Calculated properties

1. Pb4CaBa (Pnma, orthorhombic): r²SCAN+SOC heat of formation -0.55 eV atom⁻¹
2. (11-20) ZnCuPt2 surface (R-3m, rhombohedral), 6.9 Å film: DFT-r2SCAN nearest-neighbor distance averaged over all atoms 2.556 Å, z_max − z_min of the slab's atomic positions 5.821 Å, closest atom–atom distance 2.499 Å
3. LiK2Sb (Cmcm, orthorhombic): DFT-r2SCAN lattice parameter a 10.54 Å, lattice parameter b 8.639 Å, unit-cell parameter c 6.266 Å
4. Bi3Sn3Cu5Au (P3m1, trigonal), neutral tin vacancy (site 2 of 3), 36-atom cell, from the pure elements: DFT-PBEsol formation enthalpy 1.62 eV
5. PdPt3Ca2Ge4 (C222, orthorhombic): DFT-PBEsol lattice parameter a 6.014 Å, lattice parameter b 6.027 Å, unit-cell parameter c 10.19 Å
6. Bi6AuPd (R-3, rhombohedral), neutral gold-on-palladium antisite defect, 32-atom cell, from the pure elements: DFT-r2SCAN formation enthalpy 0.58 eV
7. (10-10) hcp barium surface, 15.0 Å film: DFT-PBEsol surface energy σ 0.39 J/m²
8. Al6Ag (R-3m, rhombohedral): PET-MAD-S 1.6 (machine-learned potential) (remark: without LO-TO splitting) top zone-centre optical mode 336 cm-1